Computed values

## ZnTe (F-43m)
r2SCAN+rVV10 results
formation energy from the elements: -0.53 eV per atom
experimental value: formation enthalpy = -117.57 kJ/mol, or -0.60927 eV/atom

## rhombohedral Ir₂Cu₃ (R-3m)
PBEsol results
bulk elastic modulus: 238 GPa

## MAX-phase V₂GaN
r²SCAN results
atomic volume: 11.8 Å³ per atom

## hexagonal ZrTcGe (P-62m)
PBEsol results
total magnetic moment per atom: 0.00 μB per atom

## monoclinic HfTeS (P2/m), temperature: 600
Boltzmann equation in PET-MAD, on a structure that the potential relaxed and DFT didn't results
mean relative phonon linewidth at 600 K (BTE, machine-learning potential): 4.98 %
ratio of coherences' conductivity κC to total lattice thermal conductivity at 600 K (Boltzmann equation, machine-learned force field): 7.26 %
Γ_4ph/Γ_total of heat-carrying modes (600 K, BTE, ML potential): 12.5 %
phonon mean free path at 50% cumulative lattice thermal conductivity at 600 K (BTE, machine-learning potential): 28.9 nm

## La2O2Te (I4/mmm)
HSE06 results
remark: with a line 66% as strong at 304 cm⁻¹
frequency of the most intense Raman mode above 50 cm⁻¹ calculated with HSE06: 424 cm⁻¹

## tetragonal Fe₃Pt (P4/mmm)
r²SCAN results
formation energy from the elements: -0.17 eV per atom

## tetragonal Ti₂CoCuSn₂ (P-4m2), temperature: 300
r²SCAN results
κL along the highest-κ direction at room temperature (r2SCAN, BTE): 12.93 W m⁻¹ K⁻¹
isotropic average of the lattice thermal conductivity tensor at room temperature without isotopic disorder (phonon Boltzmann equation, r2SCAN meta-GGA): 12.42 W m⁻¹ K⁻¹
four-phonon scattering fraction for heat-carrying modes at room temperature from the Boltzmann transport equation with r2SCAN: 3.0 %
phonon mean free path at which the normalized cumulative κL reaches 0.5 (BTE with r2SCAN, T = 300 K): 75.8 nm
aa component of the lattice thermal conductivity tensor at room temperature (BTE with r2SCAN force constants): 12.93 W m⁻¹ K⁻¹
lattice thermal conductivity along the b axis at room temperature (BTE, r2SCAN): 12.93 W m⁻¹ K⁻¹

## triclinic Na₅AgP₆O₁₈ (P1), gap: G0W0
the Bethe-Salpeter equation (on r2SCAN's bands) results
BSE binding energy of the lowest singlet exciton: 2.295 eV
E(first non-dark singlet) − E(S1): 0.000 meV
exciton singlet–triplet splitting: 557.6 meV

## monoclinic copper pyrovanadate (Cu₂V₂O₇) (P2₁/c), gap: HSE06, wavelength: 193, period: 100, width: 27, height: 150
r2SCAN+U with the gap of HSE06, with independent particles results
n (film, λ = 193 nm): 2.25
k (film, λ = 193 nm): 1.18

## rhombohedral GaSiPN₄(01-12) slab (R-3)
r²SCAN results
E_surf: 2.41 J m⁻²

## Al2TiO5 (Pnma)
r²SCAN results
high-frequency dielectric constant: 3.81
wavenumber of the lowest optical phonon at the Γ point: 75 cm⁻¹
highest zone-centre vibrational frequency including the LO shift: 897 cm⁻¹

## monoclinic Rb₂SnTe₄(20-1) slab (C2/m)
r2SCAN+rVV10 results
E_surf: 0.19 J m⁻²

## cubic CsSbCl₃(110) slab (Pm-3m)
r2SCAN+rVV10 results
work function: 4.49 eV

## hexagonal Hf₂PbB (P6₃/mmc), spin-orbit: if heavy
Ziman's formula (on r2SCAN's electron-phonon coupling, with PBEsol's spin-orbit correction) results
relative increase in electron-phonon resistivity with temperature at room temperature in r²SCAN (spin-orbit correction included, if any): 0.374 % per K

## BiNbO4 (Pnna)
HSE06 results
ε(0): 49.2
experimental value: static permittivity = 41.5 (ceramic, microwave, with 0.4 wt% B2O3 sintering aid, sintered 960 C)

## cubic Ta₂O₃N (Pn-3m)
PBEsol results
calculated bandgap: 0.00 eV

## Cu3GaS4 (P2221), (101) surface
r²SCAN results
E_surf: 0.58 J m⁻²

## NbC8 (P6/mmm)
PBEsol results
remark: the magnetic order is undecided
total magnetic moment per atom: 0.00 μB per atom

## trigonal YZr₂N₃ (P-3m1)
r²SCAN results
shear modulus G: 157 GPa
elastic modulus (E): 385 GPa

## monoclinic mercurous tungstate (Hg₂WO₄) (C2/c), temperature: 600, bands: hse06, carriers: holes, doping: 19
strained cells' levels (r2SCAN, without spin-orbit coupling) results
deformation potential constant for holes: 4.1 eV

## tetragonal V₂MoSi(212) slab (P4₂/mmc)
r²SCAN results
work function: 4.01 eV

## trigonal Tb₂PBr₂ (P-3m1)
r²SCAN results
minimum principal-axis plasma energy ħω_p,min: 0.39 eV
intermediate-to-maximum principal plasma frequency ratio: 1
solar absorptivity of a planar surface: 61 %
light transmittance τv of a layer of thickness 200 nm under daylight illumination: 42 %
LSPR quality factor −ε′/ε″ (λ = 555 nm): 0.00
R(555 nm): 16 %

## rhombohedral Li₃MnAl₃O₈ (R-3m)
r2SCANh results
total magnetic moment per atom: 0.00 μB per atom